Computed values

* SiCl4 on the SrO-terminated, hydroxylated tetragonal SrTiO3(001) surface (3.3 nm⁻² OH bridging two Sr atoms, 3.3 nm⁻² lattice OH), coverage 0.83 × 10¹⁴ cm⁻², molecular state: r²SCAN+rVV10 (remark: the real surface's reconstruction is left out; the surface is metastable, as it has a lower form; at best metastable, as a reacted form is lower in r2SCAN+rVV10; a bond of the surface opens) shortest bond from adsorbate Cl to surface Sr 2.89 Å, shortest bond from adsorbate Si to surface O 1.69 Å, largest change in Si-Cl bond length on adsorption 0.288 Å